[SCAN] Hf2TiVO8 (space group Cmm2) (remark: doubtful: it includes the strain energy of another functional's geometry): E_f = -3.43 eV atom⁻¹